Calculated properties

- triclinic HoTi2Al in P-1: DFT-r2SCAN density 6.01 g cm⁻³, energy above the convex hull of competing phases 58 meV/atom, DOS(EF) 0.60 per eV per atom
- hexagonal Cr2InC in P6_3/mmc: DFT-r2SCAN density 7.07 g cm⁻³, energy above the convex hull of competing phases -11 meV/atom, E_coh 4.26 eV per atom, DOS(EF) 0.34 per eV per atom
- tetragonal MgWAg2 in P4/nmm: DFT-r2SCAN density 10.25 g cm⁻³, energy above the convex hull of competing phases 57 meV/atom, E_coh 3.92 eV per atom, DOS(EF) 0.32 per eV per atom
- tetragonal LaTiN2 in P4/nmm: DFT-PBEsol density 6.38 g cm⁻³, energy above the convex hull of competing phases 63 meV/atom, DOS(EF) 0.34 per eV per atom
- Sb4As2Te3 in P3m1: r2SCAN+rVV10 density 6.42 g cm⁻³, energy above the convex hull of competing phases 29 meV/atom, E_coh 2.80 eV per atom, DOS(EF) 0.06 per eV per atom
- triclinic PdC in P1: r2SCAN+rVV10 density 8.16 g cm⁻³, energy above the convex hull of competing phases 65 meV/atom, E_coh 6.01 eV per atom, DOS(EF) 0.67 per eV per atom
- trigonal MgGeBi2 in P-3m1: r2SCAN+rVV10 density 7.58 g cm⁻³, energy above the convex hull of competing phases 82 meV/atom, E_coh 2.79 eV per atom, DOS(EF) 0.09 per eV per atom
- trigonal Co16Ni8Au3 in P-3m1: DFT-r2SCAN density 10.63 g cm⁻³, energy above the convex hull of competing phases 81 meV/atom, E_coh 4.50 eV per atom, DOS(EF) 0.89 per eV per atom